Compound; Case; Method; d_min(O_molecule–W_surface) [angstrom]; d_min(Mo_molecule–W_surface) [angstrom]; Mo height of the precursor above the pristine layer's top heavy atom [angstrom]; Bader net charge of the adsorbate [e]
W (110), bare; "MoO2Cl2 adsorbed on a full inhibitor layer of dichlorodimethylsilane (bound by SiMe2Cl2 → SiC2H6* + 2 Cl*; 2.0 per nm²), less one molecule per cell,, supercell area of 1.48 nm²"; r2SCAN+rVV10; 2.06; 2.44; -1.5; -2.15